Relaxed structures from a DFT study of Cu on Ga's site at the threading edge (a-type) dislocation in GaN (P63mc)

They can include metastable forms and reference structures, such as a clean host or a free molecule. Learned potentials proposed many of the starting structures, and made any amorphous part.

The defect in the dipole's cell (CuGa339N340, charge +2), relaxed in r2SCAN:
680
Lattice="27.1054 0 -0.0001 1.511 27.6512 -0.0001 0 0 10.3674" pbc="T T T"
Ga 2.557 1.927 -0.001
Ga 9.428 1.938 -0.001
Ga 4.125 4.723 0.003
Ga 7.865 4.741 0.003
Ga 1.947 7.351 -0.001
Ga 10.042 7.4 0
Ga 11.896 10.133 -0.001
Ga 19.517 12.522 -0.001
Ga 21.038 15.226 -0.001
Ga 18.053 15.402 0.001
Ga 15.081 15.664 0.001
Ga 12.083 15.869 0
Ga 9.048 16.024 -0.001
Ga 19.654 18.061 0
Ga 22.414 18.09 0.01
Ga 16.742 18.415 0.01
Ga 25.315 18.483 0.002
Ga 13.71 18.609 0.003
Ga 1.257 18.691 -0.001
Ga 10.63 18.752 0
Ga 18.885 21.119 0.018
Ga 23.191 21.148 0.031
Ga 15.595 21.292 0
Ga 21.045 23.72 0.012
Ga 17.538 23.897 0.008
Ga 24.54 23.922 0.011
Ga 14.151 24.076 0.001
Ga 27.943 24.101 -0.001
Ga 19.349 26.501 0.001
Ga 22.724 26.505 0
Ga 15.946 26.658 0.001
Ga 26.14 26.668 0.001
Ga 2.442 26.839 -0.001
Ga 12.557 26.833 -0.001
N 19.523 7.001 1.95
N 22.738 7.024 1.95
N 17.972 9.802 1.942
N 21.078 9.765 1.941
N 24.175 9.849 1.94
N 14.902 9.953 1.945
N 11.873 10.147 1.945
N 27.215 10.054 1.941
N 3.036 10.383 1.927
N 8.941 10.425 1.928
N 5.988 10.662 1.904
N 19.519 12.534 1.933
N 22.574 12.56 1.931
N 16.503 12.702 1.94
N 25.579 12.776 1.935
N 13.509 12.919 1.943
N 1.432 13.075 1.934
N 10.534 13.143 1.937
N 4.435 13.305 1.928
N 7.527 13.325 1.929
N 21.025 15.235 1.916
N 18.054 15.423 1.933
N 24.009 15.469 1.929
N 15.092 15.69 1.945
N 26.961 15.792 1.936
N 12.093 15.886 1.942
N 2.877 16 1.935
N 9.06 16.039 1.938
N 5.967 16.078 1.937
N 19.606 18.085 1.913
N 22.411 18.075 1.89
N 16.723 18.442 1.947
N 25.326 18.509 1.937
N 13.704 18.625 1.945
N 1.262 18.701 1.939
N 4.372 18.806 1.942
N 7.51 18.825 1.943
N 10.633 18.761 1.944
N 23.365 21.226 1.915
N 26.533 21.341 1.949
N 2.658 21.482 1.949
N 19.52 1.533 1.962
N 16.191 1.587 1.963
N 22.86 1.577 1.963
N 12.821 1.739 1.964
N 26.255 1.727 1.962
N 2.564 1.908 1.967
N 9.424 1.921 1.968
N 5.997 2.083 1.975
N 17.879 4.276 1.957
N 21.166 4.262 1.956
N 24.478 4.333 1.958
N 14.582 4.368 1.959
N 0.737 4.493 1.962
N 11.24 4.531 1.963
N 4.173 4.708 1.975
N 7.817 4.726 1.976
N 16.316 7.068 1.951
N 25.964 7.14 1.952
N 13.113 7.211 1.954
N 2.105 7.36 1.958
N 9.882 7.411 1.96
N 5.214 7.801 1.966
N 6.779 7.812 1.966
N 18.81 21.097 1.964
N 15.566 21.29 1.954
N 12.347 21.443 1.952
N 5.895 21.55 1.95
N 9.125 21.535 1.951
N 21.031 23.662 1.987
N 17.547 23.856 1.974
N 24.553 23.919 1.971
N 14.156 24.051 1.962
N 27.947 24.079 1.959
N 4.195 24.219 1.958
N 10.819 24.204 1.959
N 7.51 24.264 1.958
N 19.352 26.465 1.971
N 22.715 26.471 1.97
N 15.952 26.624 1.966
N 26.143 26.643 1.964
N 2.443 26.811 1.962
N 12.562 26.807 1.963
N 5.833 26.962 1.965
N 9.184 26.962 1.965
Ga 17.85 0.679 2.591
Ga 21.194 0.681 2.59
Ga 14.477 0.82 2.591
Ga 24.588 0.827 2.591
Ga 0.889 0.996 2.592
Ga 11.089 0.996 2.592
Ga 4.309 1.162 2.59
Ga 7.684 1.164 2.59
Ga 16.216 3.436 2.589
Ga 19.52 3.382 2.589
Ga 22.832 3.423 2.589
Ga 12.883 3.581 2.59
Ga 26.187 3.562 2.59
Ga 2.484 3.744 2.595
Ga 9.501 3.761 2.594
Ga 5.997 3.955 2.596
Ga 17.905 6.118 2.589
Ga 21.136 6.102 2.588
Ga 14.682 6.211 2.589
Ga 24.377 6.171 2.588
Ga 0.532 6.325 2.585
Ga 11.448 6.37 2.585
Ga 3.826 6.526 2.586
Ga 8.169 6.548 2.587
Ga 19.517 8.837 2.59
Ga 16.396 8.907 2.592
Ga 22.652 8.858 2.59
Ga 25.761 8.975 2.591
Ga 13.321 9.055 2.592
Ga 1.7 9.187 2.593
Ga 10.292 9.247 2.594
Ga 4.61 9.563 2.576
Ga 7.378 9.579 2.576
Ga 17.971 11.628 2.592
Ga 21.057 11.588 2.589
Ga 24.136 11.677 2.589
Ga 14.942 11.795 2.591
Ga 27.151 11.899 2.588
Ga 11.946 12.001 2.59
Ga 3.004 12.212 2.587
Ga 8.973 12.253 2.588
Ga 5.986 12.426 2.587
Ga 19.5 14.337 2.593
Ga 22.58 14.369 2.586
Ga 16.496 14.531 2.591
Ga 25.577 14.609 2.585
Ga 13.526 14.768 2.59
Ga 1.429 14.911 2.586
Ga 10.531 14.978 2.589
Ga 4.44 15.114 2.589
Ga 7.506 15.135 2.59
Ga 21.043 17.007 2.581
Ga 18.058 17.227 2.593
Ga 23.979 17.295 2.574
Ga 15.141 17.534 2.594
Ga 26.91 17.632 2.586
Ga 12.124 17.725 2.59
Ga 2.846 17.825 2.588
Ga 5.947 17.902 2.588
Ga 9.055 17.865 2.589
Ga 19.987 19.782 2.631
Ga 17.056 20.257 2.589
Ga 25.002 20.337 2.573
Ga 13.895 20.454 2.585
Ga 28.191 20.525 2.582
Ga 4.296 20.634 2.585
Ga 10.707 20.591 2.586
Ga 7.506 20.655 2.586
Ga 19.213 22.93 2.605
Ga 22.892 22.948 2.596
Ga 15.783 23.121 2.591
Ga 26.302 23.165 2.582
Ga 2.555 23.312 2.585
Ga 12.444 23.277 2.588
Ga 5.863 23.383 2.586
Ga 9.149 23.37 2.587
Ga 21.036 25.567 2.592
Ga 17.612 25.711 2.59
Ga 24.474 25.744 2.592
Ga 14.214 25.891 2.591
Ga 27.883 25.912 2.589
Ga 10.842 26.046 2.589
Ga 4.166 26.058 2.588
Ga 7.508 26.105 2.589
Cu 22.347 19.824 2.698
N 19.519 3.398 4.55
N 22.832 3.444 4.55
N 17.907 6.124 4.542
N 21.131 6.111 4.542
N 14.698 6.214 4.542
N 24.359 6.18 4.541
N 0.469 6.32 4.537
N 11.513 6.36 4.539
N 3.632 6.501 4.532
N 8.366 6.522 4.533
N 19.514 8.835 4.534
N 16.395 8.9 4.535
N 22.649 8.856 4.533
N 13.33 9.039 4.535
N 25.753 8.964 4.532
N 1.68 9.166 4.532
N 10.316 9.223 4.534
N 4.562 9.561 4.502
N 7.43 9.579 4.503
N 17.962 11.619 4.53
N 21.056 11.582 4.528
N 24.146 11.665 4.527
N 14.931 11.778 4.533
N 27.163 11.88 4.529
N 11.936 11.977 4.535
N 3.008 12.198 4.521
N 8.972 12.24 4.523
N 5.987 12.398 4.509
N 19.493 14.33 4.522
N 22.588 14.356 4.517
N 16.488 14.519 4.529
N 25.587 14.595 4.524
N 13.517 14.747 4.535
N 1.439 14.895 4.527
N 10.522 14.962 4.531
N 4.447 15.097 4.524
N 7.499 15.117 4.526
N 21.022 16.992 4.499
N 18.074 17.231 4.52
N 23.972 17.287 4.51
N 15.155 17.519 4.539
N 26.902 17.618 4.53
N 12.127 17.712 4.537
N 2.843 17.816 4.532
N 5.944 17.895 4.533
N 9.052 17.856 4.534
N 17.152 20.253 4.548
N 24.901 20.317 4.544
N 13.922 20.453 4.546
N 28.158 20.527 4.541
N 4.285 20.64 4.541
N 10.714 20.593 4.543
N 7.504 20.66 4.542
N 2.549 23.332 4.549
N 5.862 23.401 4.548
N 9.149 23.386 4.549
N 17.846 0.701 4.558
N 21.197 0.704 4.557
N 14.472 0.848 4.555
N 24.588 0.856 4.555
N 0.892 1.031 4.556
N 11.085 1.027 4.556
N 4.316 1.202 4.561
N 7.677 1.201 4.562
N 16.214 3.454 4.55
N 12.884 3.6 4.552
N 26.185 3.586 4.551
N 2.482 3.772 4.561
N 9.503 3.786 4.561
N 5.997 4.026 4.576
N 20.207 19.848 4.558
N 19.219 22.936 4.576
N 22.848 22.976 4.57
N 15.796 23.129 4.559
N 26.288 23.177 4.553
N 12.449 23.292 4.552
N 21.032 25.588 4.569
N 17.61 25.737 4.559
N 24.466 25.764 4.56
N 14.213 25.917 4.555
N 27.882 25.942 4.554
N 4.17 26.09 4.554
N 7.508 26.131 4.554
N 10.838 26.074 4.555
N 21.764 19.873 4.651
Ga 16.189 1.614 5.181
Ga 19.521 1.558 5.181
Ga 22.862 1.606 5.181
Ga 12.821 1.764 5.182
Ga 26.25 1.752 5.182
Ga 2.558 1.93 5.181
Ga 9.427 1.941 5.182
Ga 5.997 2.107 5.182
Ga 17.88 4.29 5.179
Ga 21.163 4.279 5.179
Ga 14.59 4.382 5.178
Ga 24.469 4.351 5.178
Ga 0.714 4.501 5.179
Ga 11.262 4.536 5.179
Ga 4.133 4.713 5.192
Ga 7.857 4.73 5.192
Ga 19.521 7.006 5.178
Ga 22.724 7.029 5.178
Ga 16.328 7.069 5.178
Ga 25.918 7.142 5.177
Ga 13.16 7.207 5.177
Ga 1.947 7.349 5.178
Ga 10.043 7.399 5.179
Ga 4.797 7.808 5.17
Ga 7.197 7.826 5.17
Ga 17.969 9.794 5.182
Ga 21.075 9.759 5.18
Ga 24.17 9.841 5.181
Ga 14.905 9.939 5.181
Ga 27.197 10.045 5.181
Ga 11.893 10.132 5.183
Ga 3.004 10.395 5.181
Ga 8.977 10.436 5.182
Ga 5.989 10.63 5.18
Ga 19.516 12.52 5.184
Ga 22.581 12.548 5.181
Ga 16.492 12.682 5.182
Ga 25.588 12.763 5.178
Ga 13.499 12.897 5.181
Ga 1.439 13.067 5.178
Ga 10.528 13.133 5.181
Ga 4.445 13.29 5.182
Ga 7.517 13.31 5.183
Ga 21.035 15.226 5.181
Ga 18.048 15.4 5.183
Ga 24.014 15.461 5.173
Ga 15.079 15.663 5.184
Ga 26.972 15.775 5.178
Ga 12.082 15.868 5.183
Ga 2.886 15.988 5.181
Ga 9.048 16.027 5.183
Ga 5.965 16.071 5.182
Ga 19.632 18.057 5.189
Ga 22.398 18.102 5.166
Ga 16.732 18.417 5.191
Ga 25.307 18.488 5.175
Ga 13.705 18.609 5.186
Ga 1.254 18.692 5.18
Ga 4.368 18.804 5.181
Ga 7.505 18.823 5.182
Ga 10.628 18.753 5.184
Ga 18.835 21.126 5.193
Ga 23.174 21.153 5.162
Ga 15.583 21.292 5.178
Ga 26.48 21.341 5.172
Ga 12.348 21.449 5.181
Ga 2.642 21.492 5.178
Ga 9.121 21.543 5.18
Ga 5.888 21.559 5.179
Ga 21.04 23.717 5.196
Ga 17.535 23.903 5.191
Ga 24.542 23.925 5.186
Ga 14.149 24.078 5.184
Ga 27.943 24.103 5.181
Ga 4.194 24.241 5.18
Ga 10.813 24.224 5.182
Ga 7.507 24.281 5.181
Ga 19.348 26.501 5.184
Ga 22.722 26.505 5.184
Ga 15.945 26.661 5.184
Ga 26.141 26.67 5.184
Ga 2.443 26.841 5.182
Ga 12.556 26.835 5.183
Ga 5.835 26.987 5.181
Ga 9.178 26.985 5.181
N 19.521 1.532 7.146
N 16.191 1.587 7.147
N 22.859 1.575 7.146
N 12.819 1.741 7.147
N 26.253 1.724 7.146
N 2.563 1.907 7.149
N 9.424 1.921 7.149
N 17.879 4.276 7.14
N 21.166 4.261 7.14
N 24.477 4.332 7.141
N 14.583 4.369 7.143
N 0.736 4.493 7.147
N 11.24 4.533 7.148
N 19.523 7.002 7.133
N 22.738 7.024 7.133
N 16.317 7.069 7.135
N 25.964 7.14 7.134
N 13.112 7.212 7.136
N 2.104 7.361 7.132
N 9.882 7.413 7.134
N 5.207 7.799 7.116
N 6.785 7.81 7.117
N 17.973 9.805 7.126
N 21.078 9.767 7.124
N 24.175 9.85 7.123
N 14.902 9.953 7.128
N 11.873 10.147 7.128
N 27.215 10.053 7.124
N 3.036 10.382 7.107
N 8.941 10.424 7.108
N 5.988 10.658 7.093
N 19.523 12.541 7.117
N 22.574 12.564 7.114
N 16.503 12.701 7.123
N 25.58 12.774 7.118
N 13.509 12.919 7.127
N 1.432 13.074 7.117
N 10.533 13.142 7.12
N 4.435 13.303 7.112
N 7.526 13.323 7.114
N 21.034 15.257 7.1
N 18.053 15.422 7.116
N 24.013 15.466 7.107
N 15.091 15.688 7.128
N 26.963 15.79 7.119
N 12.093 15.885 7.125
N 2.878 15.999 7.119
N 9.06 16.038 7.122
N 5.967 16.077 7.121
N 19.596 18.083 7.101
N 22.462 18.092 7.092
N 16.715 18.444 7.132
N 25.339 18.503 7.116
N 13.699 18.625 7.129
N 1.269 18.702 7.122
N 4.375 18.806 7.125
N 7.51 18.825 7.126
N 10.631 18.761 7.128
N 18.667 21.142 7.131
N 23.401 21.172 7.114
N 15.525 21.299 7.134
N 26.555 21.347 7.126
N 12.334 21.446 7.135
N 2.665 21.484 7.132
N 9.121 21.536 7.134
N 5.896 21.55 7.133
N 14.149 24.057 7.145
N 27.949 24.08 7.142
N 4.196 24.22 7.141
N 10.816 24.206 7.143
N 7.51 24.265 7.142
N 15.948 26.63 7.149
N 26.139 26.635 7.148
N 2.442 26.811 7.145
N 12.56 26.809 7.147
N 5.833 26.963 7.148
N 9.184 26.963 7.149
N 5.997 2.083 7.158
N 4.173 4.705 7.16
N 7.817 4.724 7.161
N 21.029 23.644 7.171
N 17.531 23.874 7.157
N 24.547 23.897 7.151
N 19.352 26.463 7.155
N 22.714 26.464 7.154
Ga 22.234 19.859 7.729
Ga 17.851 0.678 7.774
Ga 21.194 0.678 7.774
Ga 14.475 0.823 7.775
Ga 24.585 0.823 7.775
Ga 0.888 0.995 7.776
Ga 11.089 0.997 7.776
Ga 4.309 1.162 7.775
Ga 7.683 1.164 7.775
Ga 16.216 3.436 7.773
Ga 19.52 3.381 7.773
Ga 22.832 3.421 7.773
Ga 12.883 3.582 7.775
Ga 26.185 3.56 7.775
Ga 2.48 3.739 7.783
Ga 9.504 3.757 7.783
Ga 5.996 3.954 7.789
Ga 17.906 6.118 7.773
Ga 21.136 6.102 7.772
Ga 14.683 6.212 7.773
Ga 24.376 6.171 7.772
Ga 0.528 6.325 7.775
Ga 11.451 6.371 7.775
Ga 3.798 6.511 7.788
Ga 8.195 6.533 7.789
Ga 19.518 8.838 7.774
Ga 16.397 8.908 7.775
Ga 22.652 8.859 7.774
Ga 25.76 8.975 7.776
Ga 13.321 9.055 7.777
Ga 1.698 9.189 7.782
Ga 10.293 9.249 7.783
Ga 4.605 9.577 7.79
Ga 7.383 9.594 7.79
Ga 17.974 11.632 7.775
Ga 21.058 11.59 7.773
Ga 24.135 11.678 7.773
Ga 14.942 11.795 7.775
Ga 27.151 11.898 7.773
Ga 11.946 12.001 7.775
Ga 3.003 12.212 7.776
Ga 8.975 12.255 7.777
Ga 5.986 12.427 7.78
Ga 19.506 14.346 7.775
Ga 22.581 14.371 7.771
Ga 16.496 14.529 7.775
Ga 25.581 14.603 7.769
Ga 13.525 14.767 7.774
Ga 1.431 14.909 7.771
Ga 10.531 14.978 7.774
Ga 4.441 15.113 7.775
Ga 7.506 15.134 7.776
Ga 21.042 17.025 7.77
Ga 18.049 17.224 7.779
Ga 24.021 17.27 7.77
Ga 15.135 17.532 7.777
Ga 26.925 17.627 7.77
Ga 12.121 17.723 7.774
Ga 2.851 17.824 7.772
Ga 5.948 17.901 7.772
Ga 9.054 17.864 7.773
Ga 19.841 19.838 7.762
Ga 16.996 20.266 7.785
Ga 25.073 20.322 7.771
Ga 13.874 20.456 7.771
Ga 28.208 20.525 7.768
Ga 4.3 20.634 7.769
Ga 10.7 20.591 7.771
Ga 7.505 20.655 7.77
Ga 19.183 22.937 7.788
Ga 22.899 22.951 7.784
Ga 15.773 23.126 7.772
Ga 26.311 23.164 7.77
Ga 2.557 23.313 7.769
Ga 12.44 23.279 7.771
Ga 5.863 23.383 7.77
Ga 9.148 23.37 7.771
Ga 21.034 25.561 7.776
Ga 17.606 25.72 7.776
Ga 24.471 25.734 7.775
Ga 14.211 25.894 7.775
Ga 27.884 25.911 7.774
Ga 10.841 26.047 7.773
Ga 4.167 26.058 7.773
Ga 7.508 26.106 7.772
N 17.846 0.7 9.741
N 21.197 0.704 9.74
N 14.473 0.846 9.739
N 24.587 0.854 9.738
N 0.89 1.028 9.74
N 11.086 1.024 9.74
N 4.315 1.2 9.745
N 7.678 1.199 9.746
N 19.519 3.397 9.734
N 22.832 3.443 9.733
N 16.215 3.453 9.734
N 12.886 3.599 9.736
N 26.182 3.584 9.735
N 2.476 3.764 9.745
N 9.509 3.777 9.746
N 17.909 6.124 9.726
N 21.13 6.111 9.725
N 14.703 6.214 9.725
N 24.355 6.179 9.724
N 0.457 6.322 9.724
N 11.526 6.362 9.725
N 3.572 6.492 9.71
N 8.428 6.512 9.711
N 19.514 8.835 9.718
N 16.397 8.9 9.718
N 22.647 8.856 9.717
N 13.335 9.04 9.719
N 25.748 8.964 9.716
N 1.668 9.167 9.716
N 10.327 9.223 9.719
N 4.541 9.542 9.692
N 7.45 9.558 9.693
N 17.963 11.62 9.713
N 21.056 11.583 9.712
N 24.145 11.665 9.71
N 14.934 11.78 9.717
N 27.16 11.881 9.713
N 11.939 11.979 9.719
N 3.004 12.197 9.706
N 8.976 12.239 9.709
N 5.988 12.381 9.698
N 19.496 14.331 9.704
N 22.59 14.356 9.701
N 16.492 14.521 9.714
N 25.588 14.594 9.707
N 13.519 14.749 9.719
N 1.439 14.894 9.71
N 10.524 14.963 9.715
N 4.449 15.092 9.709
N 7.499 15.112 9.71
N 21.036 16.991 9.675
N 18.088 17.235 9.706
N 23.985 17.281 9.694
N 15.162 17.521 9.723
N 26.907 17.616 9.713
N 12.13 17.713 9.721
N 2.846 17.814 9.716
N 5.945 17.893 9.717
N 9.053 17.854 9.719
N 20.251 19.839 9.705
N 21.822 19.856 9.679
N 17.173 20.254 9.745
N 24.908 20.306 9.723
N 13.93 20.453 9.733
N 28.159 20.526 9.726
N 4.286 20.639 9.725
N 10.716 20.592 9.728
N 7.505 20.659 9.726
N 22.846 22.966 9.744
N 15.798 23.127 9.742
N 26.287 23.173 9.737
N 2.549 23.331 9.733
N 12.45 23.291 9.736
N 5.862 23.4 9.732
N 9.15 23.385 9.733
N 17.612 25.734 9.745
N 24.465 25.759 9.741
N 14.214 25.914 9.74
N 27.881 25.939 9.738
N 4.17 26.089 9.738
N 7.508 26.13 9.737
N 10.838 26.073 9.739
N 5.997 4.023 9.762
N 19.224 22.932 9.758
N 21.033 25.588 9.751
Ga 4.881 7.721 10.281
Ga 7.114 7.737 10.282
Ga 16.189 1.613 10.365
Ga 19.522 1.557 10.365
Ga 22.863 1.605 10.365
Ga 12.822 1.763 10.366
Ga 26.25 1.751 10.365
Ga 5.997 2.108 10.365
Ga 17.881 4.29 10.363
Ga 21.163 4.278 10.362
Ga 14.591 4.382 10.362
Ga 24.468 4.35 10.362
Ga 0.713 4.503 10.361
Ga 11.264 4.538 10.36
Ga 19.521 7.006 10.362
Ga 22.722 7.029 10.361
Ga 16.331 7.069 10.362
Ga 25.913 7.142 10.36
Ga 13.165 7.208 10.36
Ga 17.971 9.795 10.365
Ga 21.074 9.759 10.364
Ga 24.167 9.842 10.365
Ga 14.908 9.94 10.365
Ga 27.194 10.045 10.365
Ga 3.007 10.385 10.363
Ga 8.973 10.425 10.364
Ga 5.989 10.591 10.354
Ga 22.581 12.548 10.365
Ga 16.494 12.684 10.366
Ga 25.587 12.762 10.363
Ga 13.501 12.898 10.365
Ga 1.439 13.066 10.363
Ga 10.528 13.132 10.366
Ga 4.447 13.28 10.365
Ga 7.515 13.3 10.366
Ga 24.017 15.457 10.365
Ga 26.973 15.774 10.363
Ga 2.888 15.985 10.365
Ga 5.966 16.067 10.365
Ga 4.37 18.803 10.365
Ga 7.506 18.822 10.366
Ga 26.48 21.338 10.366
Ga 12.352 21.448 10.366
Ga 2.643 21.491 10.364
Ga 9.123 21.542 10.365
Ga 5.889 21.559 10.364
Ga 4.194 24.24 10.364
Ga 10.813 24.223 10.365
Ga 7.508 24.28 10.364
Ga 5.835 26.986 10.365
Ga 9.178 26.984 10.365
